First-principles data

Q: What does DD-PBE0 on HSE06 geometries give for a Si_{B}-V_{N} pair in boron nitride [F-43m] (charge +1, spin 1/2, about Cs symmetry, nucleus: B with 3 N at 1.52 to 1.55 Å, with the most spin, mean of 2 alike)?
A: The ¹¹B Fermi contact term A_iso is 119 MHz, the b(¹¹B) (A∥ = a + 2b) is 20.8 MHz, the ¹¹B nuclear quadrupole coupling eQV_zz/h is 0.82 MHz and the local spin population from Voronoi analysis is 0.285 electrons.